bare β-Si3N4(0001), Si atom (bonded to H and 3 Cl, and to N of the surface) of intact adsorbed SiHCl3, coverage 0.67 per nm²
functional: r²SCAN+rVV10
remark: the surface is metastable, as it has a lower form; at best metastable, as a reacted form is lower
silicon–hydrogen bond length: 1.47 Å
smallest bond length d(Si–Cl): 2.22 Å
maximum Si–Cl bond length: 2.34 Å
Si(adsorbate)-N(surface) bond distance: 1.70 Å
vertical distance above the highest heavy atom of the adsorbate-free surface: 1.4 Å

zincblende indium monophosphide (F-43m), defect pair of phosphorus-site nitrogen and an indium vacancy, charge -2, spin 1/2, about Cs symmetry, nucleus: P with 4 In at 2.56 to 2.58 Å, 4.04 Å from the atom with the most spin
functional: r²SCAN on HSE06 geometries
integrated spin magnetization in the atom's Voronoi volume: 0.042 electrons

H2 adsorbed on the Ir(111) surface precovered with 7.8 × 10^14 NH/cm², 1.03 nm² cell
functional: RPBE//rev-vdW-DF2
remark: the same calculation in rev-vdW-DF2 missed its lab check on clean surfaces; the layer rearranges into a lower form than its reference
adsorption energy E_ads (negative = bound): 0.00 eV
change in adsorbate binding energy from the clean surface (positive = weakened, negative = strengthened): -0.02 eV

Si(111), with one H on each top Si atom, after 5.2 exchanges per nm² of H for Br, one impact of a neutral 25 eV Ar atom, incident along the normal, aimed at a point 0.1 Å from the highest Si atom, on a line that passes 0.11 Å from H 1.5 Å above the top and 0.10 Å from Si at the top, slab at 0 K, depths below the host's highest atom, negative above it
functional: r²SCAN molecular dynamics
remark: one trajectory, not a mean
lattice kinetic energy of the slab at time 35.3 fs: 6.24 eV
lattice kinetic energy of the slab at time 47.2 fs: 10.00 eV
lattice kinetic energy of the slab at time 154.3 fs: 4.05 eV
lattice kinetic energy of the slab at time 260.7 fs: 4.76 eV
lattice kinetic energy of the slab at time 300.9 fs: 4.49 eV
lattice kinetic energy of the slab at time 357 fs: 5.71 eV

InGaZnO4 (indium gallium zinc oxide) (P2/m), defect pair of gallium-site tin and an indium vacancy, with its cations ordered, on the In site with 6 O neighbours at a mean 2.19 Å, net spin 1 μB at charge -1 and 0 μB at charge -2
functional: r2SCAN meta-GGA
remark: the same atoms are lower as another defect; such values missed their lab check
energy released on relaxing charge state -1 from the equilibrium geometry of charge state -2 to its own: 0.35 eV
S (q = -1, from the q = -2 geometry): 7.0
accepting-mode phonon energy ħΩ for charge state -1, along the -1/-2 configuration coordinate: 26 meV
energy released on relaxing charge state -2 from the equilibrium geometry of charge state -1 to its own: 0.40 eV
S (q = -2, from the q = -1 geometry): 8.3
accepting-mode phonon energy ħΩ for charge state -2, along the -1/-2 configuration coordinate: 32 meV

SiO2-covered Si3N4, Si atom (bonded to 4 N at 1.69 to 1.90 Å; 4.9 Å from the defect's centre; 2.4 Å into the amorphous Si3N4 from the interface) at a Si dangling bond (backed by three N) with Al in place of the Si (charge 0; 1.8 Å into the amorphous Si3N4 from the interface) in a stack
functional: r²SCAN ΔSCF on HSE06 geometries
remark: atoms' shifts narrowly missed their lab check; one small model of the interface; the frozen core made Si's shifts 12% too large in test molecules
defect-induced shift in the Si 2p binding energy of the same atom: 0.00 eV

reactant complex of the gas-phase silylation Ni(dmap)2 + SiH2Cl2 → Ni(SiHCl2)(dmap) + Hdmap, singlet; Hdmap: 1-dimethylamino-2-propanol, dmap: 1-dimethylamino-2-propoxide
functional: ωB97X-D3(BJ)
remark: spin-contaminated
r(Ni–O) of the scissile bond: 1.92 Å
Mayer bond order of the Ni–O bond broken in the reaction: 0.89
r(H–Si) of the scissile bond: 1.48 Å
Mayer bond order of the H–Si bond broken in the reaction: 0.92
separation of the nickel and silicon atoms between which the reaction forms a bond: 3.19 Å
nickel-silicon bond order from Mayer analysis for the bond that the reaction forms: 0.04

cubic diindium trioxide, indium-site palladium, charge 0, spin 1/2, on the In site with 6 O at a mean 2.18 Å, about Ci symmetry, nucleus: In with 6 O at 2.14 to 2.24 Å, 3.35 Å from the atom with the most spin, mean of 2 alike, the higher in axial coupling's size of 2 such
functional: DD-PBE0 on HSE06 geometries
integrated spin magnetization in the atom's Voronoi volume: 0.000 electrons

cluster of 2 Zn atoms on the bare TaC(100) surface, lowest form found, unreacted with the surface
functional: r²SCAN+rVV10
remark: this method missed its lab check
cluster binding energy per atom vs. separated adatoms on the surface (positive = bound): 0.33 eV
single-atom removal energy, referenced to an isolated adatom on the surface: 0.65 eV
energy per metal atom referenced to the bulk phase of the metal: 0.66 eV
energy released per atom on forming the adsorbed cluster from free gas-phase atoms (positive if exothermic): 1.03 eV

HfZrO4 (hafnium zirconate) (Pc), defect pair of hafnium-site gallium and hafnium-site gallium, polar orthorhombic phase, Hf and Zr in alternate (001) planes, charge -1, spin 1/2, about C1 symmetry, nucleus: Ga with 4 O at 1.90 to 1.97 Å, part of the defect, 2.7 Å from the atom with the most spin
functional: r²SCAN on HSE06 geometries
remark: this charge is never the stable one; the isotropic part lacks core polarization; in a test radical the isotropic part was over 25% off the all-electron value
A_iso(⁶⁹Ga): -19.7 MHz
dipolar hyperfine coupling T(⁶⁹Ga) (A∥ = A_iso + 2T): 0.38 MHz

a-InZnO (In:Zn = 1:5), Zn atom (neighbours O at 1.89, 1.90 and 1.91 Å; nearest metal Zn at 2.85 Å; 3.72 Å from the defect) at an O vacancy (charge +2; the missing O was bonded to 1 In and 3 Zn; nearest metals Zn at 1.7 Å, Zn at 1.9 Å, Zn at 2.5 Å, In at 2.7 Å and Zn at 3.3 Å)
functional: LAK on r²SCAN geometries
remark: such values missed their lab check; a learned potential made the glass; includes a lasting rearrangement of the glass
⁶⁷Zn quadrupole coupling constant (C_Q): 52.7 MHz
η (EFG): 0.11

interstitial Mo in amorphous TeO2, charge +5, mean over cells' lowest sites
functional: r2SCAN meta-GGA
remark: a learned potential made the glass
QB(Mo): 2.59 e
total magnetic moment: 1 μB

gas-phase ion-pair formation e⁻ + AsCl2(OiPr) → AsCl2⁻ + OiPr⁺ (rearranged) + e⁻
functional: r²SCAN-D4//ωB97X-D3(BJ)
remark: not checked against measurements; a ground state's spin is unsure
thermochemical threshold Eth(0 K): 7.14 eV

rutile tin(IV) oxide (P42/mnm), defect pair of tin-site aluminum and tin-site aluminum, charge 0, spin 1, about C1 symmetry, nucleus: Sn with 6 O at 2.02 to 2.26 Å, 4.86 Å from the atom with the most spin
functional: HSE06 hybrid DFT
remark: the isotropic part lacks core polarization
a_iso(¹¹⁹Sn): 50.7 MHz
¹¹⁹Sn dipolar hyperfine coupling T (A∥ = a_iso + 2T): 2.57 MHz

wurtzite GaN (P63mc), F on N's site next to Mn on Ga's site, charge +2, spin 2, about Cs symmetry, nucleus: Ga with 4 N at 1.94 to 1.97 Å, 3.3 Å from the atom with the most spin
functional: r²SCAN on HSE06 geometries
⁶⁹Ga quadrupole coupling constant: 6.45 MHz
integrated spin magnetization in the atom's Voronoi volume: 0.011 electrons

hydroxylated m-HfO2(-111) (2.3 terminal OH and 2.3 μ-OH per nm²), band of the Hf-O stretch of OH bonded to Hf (one mode per cell) at the reacting site before the step O-H* + O-Hf(OH)3* → (O)2Hf(OH)2* + H2O (earlier: HfCl4 binds at O-H and loses Cl as HCl, then H2O replaces the grafted group's Cl with OH, releasing HCl (three times)), 1.3 nm² cell
functional: rev-vdW-DF2
average length of the bonds undergoing the stretching vibration: 1.928 Å

amorphous Ga-Zn oxide (Ga:Zn = 2:1), Zn atom (bonded to 4 O at 1.86 to 2.14 Å), defect-free, quenched sample 7
functional: LAK on r²SCAN geometries
remark: such values missed their lab check; a learned potential made the glass
⁶⁷Zn quadrupole coupling constant (C_Q): -26.7 MHz

water attack on cluster-modeled SiO2 (Si(OSiH3)F2-OSiH3) with Si-O bond rupture in aqueous solution, 4 further explicit waters, in pure water, associative path
functional: ωB97M-V/C-PCM//B3LYP-D4
remark: this method missed its lab check
Gibbs free energy of association of the separated reactants into the reactant complex at 25 °C: 33.5 kJ mol⁻¹
Gibbs free energy change at 25 °C from the separated reactants to transition state 1 (Si-O bond-forming step): 48.0 kJ mol⁻¹
ΔG for forming the first intermediate, an adduct, from the separate reactants at 25 °C: 37.4 kJ mol⁻¹
Gibbs free energy change from the isolated reactants to the second transition state (hydrogen transfer) at 25 °C: 46.2 kJ mol⁻¹
second-intermediate free energy referenced to the free reactants (adduct, 25 °C): 42.1 kJ mol⁻¹
ΔG(separated reactants → TS3) at 25 °C with 2 H transfers in TS3: 55.1 kJ mol⁻¹

H-covered Si(001)-2×1, strained by −1.5% in its plane, neutral S atom on Si's site, 2.29 nm² cell
functional: RPBE//r²SCAN+rVV10
remark: r2SCAN+rVV10 missed its lab check
ΔE_seg (L9 → L3, trough site between dimer rows), <0 favourable: 0.16 eV
energy of the atom in the fourth layer between the dimer rows relative to the ninth layer: 0.03 eV
segregation energy to the 4th atomic layer from the 9th, under a dimer row (negative = energetically favored): 0.07 eV
sixth-layer segregation energy, referenced to the ninth layer, negative if favourable: 0.00 eV
E_seg(L9→L1), that site's H going to ½ H2(g), negative if favourable: -1.22 eV

product complex of the gas-phase ligand exchange Mo(CH2CHCH2)Cp(CO)2 + SiH2I2 → MoCpI(CO)2 + SiH2ICH2CHCH2, singlet
functional: r²SCAN-D4//ωB97X-D3(BJ)
remark: not checked against measurements
relative enthalpy at 298 K (vs. separated reactants): -15.2 kJ mol⁻¹

Ge4Se3S (P-1), O on Se's site, an ordered alloy, on the 2i site with 3 Ge neighbours at a mean 2.56 Å, in the growth that favours it most, with chemical potentials relative to the elements of -2.85 eV for O and -0.48 eV for Se
functional: r²SCAN+rVV10 with HSE06 band edges
remark: not checked against measurements
formation energy (charge 0, Fermi level at VBM): 1.07 eV
midgap formation energy: 1.07 eV

VN (vanadium(III) nitride) (P-6m2), molybdenum diffusing by the vacancy mechanism, on V's site, paired with a vacancy of V
functional: r2SCAN meta-GGA
Bader charge on Mo in the most stable configuration: 1.56 e
Mo magnetic moment in the lowest-energy configuration: 0 μB
ground-state relaxation volume: 0.7 Å3
nearest molybdenum-nitrogen separation in the lowest-energy state: 2.06 Å

N-on-O substitutional defect near the amorphous Al2O3/amorphous InGaZnO4 heterointerface, 1.8 Å into the amorphous InGaZnO4 from interface 2, at a site bonded to 2 In + 2 Zn
functional: HSE06 hybrid DFT
remark: one site in one model; a metastable level; this method missed its lab check
ε(+1/0) − E_VBM, a-InGaZnO4: 1.60 eV
depth of the (+1/0) defect level below the conduction band edge of amorphous InGaZnO4: 1.02 eV
ε(+1/0) − E_VBM, a-Al2O3: 1.49 eV
depth of the (+1/0) defect level below the conduction band edge of amorphous Al2O3: 3.95 eV
ε(0/-1) − E_VBM, a-InGaZnO4: 1.61 eV
depth of the (0/-1) defect level below the conduction band edge of amorphous InGaZnO4: 1.02 eV

methanol molecule adsorbed on the clean (110) surface of GaP, coverage 0.80 per nm², intact
functional: HSE06-D3//r²SCAN+rVV10
remark: the same calculation in r2SCAN+rVV10 missed its lab check
adsorption energy (negative if bound): -1.09 eV

a-In–Ga–Zn–O with cation ratio In:Ga:Zn = 1:3:6, O atom (bonded to 2 Ga and 2 Zn; 3.44 Å from the defect) at an O vacancy holding one H (charge +1; as H on metal; the missing O was bonded to 1 Ga and 3 Zn; nearest metals Zn at 1.6 Å, Ga at 2.3 Å, Zn at 2.5 Å, Ga at 3.0 Å and Zn at 3.2 Å)
functional: HSE06 on r²SCAN geometries
remark: such values missed their lab check; a learned potential made the glass
NQCC C_Q for ¹⁷O: 3.75 MHz

wurtzite aluminium nitride, defect pair of aluminum-site zinc and an aluminum vacancy, net spin 2 μB at charge -2 and 1 μB at charge -3, in a metastable form at charge -3
functional: HISS
remark: the pair isn't bound at some charges; from an extrapolated curve; such barriers missed their lab check, and real ones can be far lower
Eb,n (classical, CC diagram, q = -2 before capture): 1.39 eV
classical barrier to hole trapping by the defect in charge state -3, from configuration-coordinate curves: 2.33 eV

Cl_Se-doped wurtzite CdSe (P63mc, 6.25% of Se sites, 1.1×10²¹ cm⁻³), periodic array of neutral dopants, at the undoped r2SCAN+rVV10 lattice, no spin-orbit coupling
functional: r2SCAN meta-GGA
remark: not checked against measurements
EF − E_CBM of the pure host at equal electron concentration with a homogeneous compensating background charge: 1.508 eV

H3PO4-induced Hf–N bond rupture in the oxidized hafnium nitride surface model HfF3-NH2 under aqueous conditions, 3 further explicit waters, etchant at 1 mol/L, a path on which the metal first binds the new group
functional: B3LYP-D4/C-PCM
remark: this method missed its lab check; the metal has fewer neighbors than in many solids, so may react far more easily than its film; the metal may hold too few waters; ωB97M-V's barriers on metals are below measured ones
Gibbs free energy rise ΔG (25 °C, between the two barrier-defining points of ωB97M-V): 58.8 kJ mol⁻¹

amorphous In-Ga oxide (In:Ga = 1:2), O atom (bonded to 1 In and 2 Ga; 2.91 Å from the defect) at interstitial H (charge +1; as a hydroxyl; nearest metals Ga at 2.3 Å, Ga at 2.5 Å, Ga at 2.6 Å, In at 2.8 Å and In at 2.9 Å)
functional: LAK on r²SCAN geometries
remark: such values missed their lab check; a learned potential made the glass
NQCC C_Q for ¹⁷O: 5.58 MHz

zircon (ZrSiO4), defect pair of oxygen-site fluorine and silicon-site phosphorus, in its lowest form at each charge
functional: HSE06 hybrid DFT
remark: not checked against measurements
minimum principal component of the elastic dipole tensor for q = 0 (positive = expansive): 0.6 eV
intermediate principal elastic dipole component, charge 0 (sign convention: positive = expansive): 2.9 eV
P1 in the 0 charge state (elastic dipole principal values ordered P1 ≥ P2 ≥ P3, positive for dilatation of the crystal): 8.5 eV

non-polar orthorhombic (Pbcn) HfO2 with Gd on 6.25% of the cation sites and compensating vacancies on 1.56% of the O sites, clamped to the polar phase's (001) plane at -3% biaxial strain, in its own lowest orientation, one quasi-random Hf30Gd2O63 cell
functional: r2SCAN meta-GGA
remark: not checked against measurements
total energy difference with respect to the Pca2_1 ferroelectric film: -16.6 meV per formula unit

the reaction SiH3Cl* → SiH3* + Cl* on Si-terminated CoSi2(111) precovered with 3.6 CO per nm², 1.12 nm² cell
functional: rev-vdW-DF2
remark: this method missed its lab check on clean surfaces' barriers
activation energy (Ea) relative to the adsorbed reactant state: 0.80 eV
transition-state energy relative to the separately adsorbed products: 1.21 eV
transition-state energy relative to the gas-phase reactant: 0.41 eV
ΔETS relative to the clean surface (gas-phase reference for both): -0.05 eV